Simulation summary

Task: estimate the PET-OMat, by classical dynamics result for RhSc6Te2 (P-62m) (temperature: 1200).
Answer: mean linear thermal expansion coefficient from 300 to 1200 K by molecular dynamics with a universal interatomic potential 15.7 ppm/K

Q: What does HSE give for Er2Ra3O5I2 (I4/mmm) (remark: 4f levels left out)?
A: The calculated minimum vertical gap between the valence and conduction bands is 5.06 eV.

Task: estimate the r²SCAN result for Al4ZnNi (I41/amd) (wavelength: 633, thickness: 10).
Answer: CIE b* -22, C* (CIE L*C*h) 23, solar absorptance of a flat surface 33 %, daylight transmittance at a film thickness of 10 nm 34 %, bandwidth of hyperbolic dispersion 0.00 eV and polarization contrast in reflectance at 633 nm 1 points

Task: estimate the HSE06+D3 result for SnGa4Sb2Se (I-42m).
Answer: calculated minimum vertical gap between the valence and conduction bands 0.85 eV, calculated electronic band gap E_g with SOC included 0.67 eV, theoretical density 5.59 g/cm3 and decomposition energy ΔE_d (compound minus competing phases) 52 meV per atom